First-principles data

Compound	Space group	Case	Method	Remark	Result
aqueous reaction NbO(OH)₂-NHNbO(OH)₂ + F⁻ (Nb–N cleavage, cluster model of an oxidized Nb nitride surface)	-	3 added explicit waters, c(etchant) = 1 mol/L, via initial addition of the new group to the metal	ωB97M-V/SMD//B3LYP-D4	this method missed its lab check; the vibrations don't confirm a saddle; the metal has fewer neighbors than in many solids, so may react far more easily than its film; the metal may hold too few waters; ωB97M-V's barriers on metals are below measured ones; forms with a further bridge, which can be much lower, were left out	gas-phase electronic part of the Gibbs energy barrier at 25 °C 61.5 kJ/mol; continuum solvation part of the Gibbs energy barrier at 25 °C -3.8 kJ/mol; zero-point part of the Gibbs energy barrier at 25 °C -5.5 kJ/mol; thermal enthalpy part of the Gibbs energy barrier at 25 °C -1.6 kJ/mol; entropic (-TΔS) part of the Gibbs energy barrier at 25 °C 2.9 kJ/mol
quartz (SiO₂)	P3₂21	point defect Oᵢ, ground-state structure at each charge state q	HSE06	the supercell may bias an open shell's anisotropy; it may have changed its form; not checked against measurements	change in formation energy at +2% biaxial strain in the (001) plane (charge -1, Fermi level at the valence band top) -320 meV